* free pair of neutral nickel and lutetium atoms, lowest potential curve found, separated-atom asymptote set to zero: scalar-relativistic r2SCAN (remark: not checked against measurements) interaction energy (1.3 Å apart) 24.96 eV, interaction energy (1.4 Å apart) 13.53 eV, interaction energy (1.5 Å apart) 6.570 eV, interaction energy (1.6 Å apart) 2.409 eV, interaction energy (1.8 Å apart) -1.514 eV, interaction energy (2 Å apart) -2.765 eV
* cleavage of the Ge–Ge bond in the Ge cluster model GeH$_{2}$F-GeH$_{3}$ by aqueous OH⁻, associative pathway, 3 additional explicit waters, etchant concentration 1 mol/L: r2SCAN-D4/SMD//B3LYP-D4 (remark: this method missed its lab check; the change with temperature is unreliable; ωB97M-V's barriers for Ge and SiGe are far above those from measured etch rates) log10 of the Eyring rate per bond in s⁻¹ (80 °C, 1 mol/L of etchant) 1.5
* germanium (111), monolayer hydrogen-terminated (one H per top Ge atom), after 4.8 H per nm² are replaced by iodine, removal of one surface atom as GeI(g), surface unit cell of 1.25 nm²: RPBE//r2SCAN+rVV10 (remark: not checked against measurements; an upper bound) removal energy (at the easiest site found, with any ligands taken from the surface) 2.63 eV
* gas-phase dissociative ionization e⁻ + AlCl(NEtMe) → AlCl + NEtMe⁺ (rearranged) + 2 e⁻: CCSD(T)//ωB97X-D3(BJ) (remark: not checked against measurements) thermochemical threshold energy at 0 K 7.11 eV